Simulation summary

An O atom (bonded to C, and to Al of the surface) of intact adsorbed RuCpEt(CO)2 on amorphous Al2O3 with 7.2 OH groups/nm² (coverage 0.90 × 10¹⁴ cm⁻²) was studied in r2SCAN+rVV10 (remark: one small patch, and a learned potential made the glass; the surface is metastable, as it has a lower form), where its d_O-C equals 1.17 angstrom, its length of the O-Al bond to the substrate equals 2.20 angstrom and its perpendicular height above the outermost heavy atom of the adsorbate-free substrate equals 0.1 angstrom.
Within r2SCAN+rVV10, ReO3Me adsorbed on α-cristobalite SiO2(101) with 4.9 single silanols per nm² (intact molecule, surface coverage 0.61 nm^-2) is found to have a d_min(Re_ads-O_surf) of 2.81 angstrom, a shortest O-H···O hydrogen bond length, from surface H to acceptor O of 1.88 angstrom, a largest Δr(Re–O) upon adsorption of 0.026 angstrom, a largest Δr(C–H) upon adsorption of -0.004 angstrom and a largest Δr(Re–C) upon adsorption of 0.003 angstrom.
Within ωB97M-V without VV10//ωB97X-D3(BJ), gaseous SiH2(NsBu2) (name: (di-sec-butylamido)dihydridosilicon) is found to have a dipole moment of 1.85 D.
wz-AlN:Mg,Zr with 8.33% Mg and 8.33% Zr as percentages of all cation sites ((0001) thin film under -1% biaxial strain, one quasirandom Al40Mg4Zr4N48 supercell, monodomain state) was studied in r2SCAN+rVV10 (remark: this method missed its lab check), where its d33,f along the film normal equals 5.11 pm/V.
Within ωB97M-V//ωB97X-D3(BJ), the gas-phase dissociation BMe2Cl → BMe2 + Cl (remark: not checked against measurements) is found to have an energy required to break the bond at T = 0 K of 5.43 eV.
Within ωB97M-V//r2SCAN+rVV10, the reaction La(NH3)* + NH3(g) → La(NH3)2* at a top La atom (originally bonded to 8 Cl) on LaCl3(10-10) (1.96 nm² cell) (remark: not checked against measurements; a state may be metastable) is found to have a ligand uptake energy (negative = exothermic) of -0.60 eV.
The band of the rock of CH3 bonded to Si (the highest in wavenumber of 3 such; 3 modes per cell) at the reacting site after the step O-H* + SiMe3(NMe2) → O-SiMe3* + HNMe2 on (-111) facet of monoclinic ZrO2 hydroxylated to 4.5 bridging OH sites per nm² (cell covering 1.3 square nanometres) was studied in PBEsol (remark: not checked against measurements; the product may have lower forms), where its IR intensity per cell from the dynamic dipole normal to the surface equals 2.1 km/mol.
Ir(C2H4)(CO)3* dissociation into Ir(CO)3* and C2H4* on the Al/Ir-terminated IrAl(110) surface was studied in rev-vdW-DF2 (remark: this method puts whole depositions too far uphill), where its ΔE_rxn (species adsorbed separately) equals -0.43 eV.